DFT results

With HSE06 on r2SCAN geometries, we obtain for an O atom (bonded to 2 In and 1 Ga; to 2 In, 1 Ga and 1 Zn without the defect; 3.48 Å from the defect) at an O vacancy (charge 0; the missing O was bonded to 1 Ga and 2 Zn; nearest metals Zn at 1.4 Å, Zn at 1.6 Å, Ga at 1.6 Å, Zn at 3.5 Å and Ga at 3.6 Å) in InGaZnO4 in a low-density amorphous state at 5.24 g/cm³ (remark: such values missed their lab check; a learned potential made the glass) an electric quadrupole coupling constant C_Q of the O-17 nucleus of 3.38 MHz.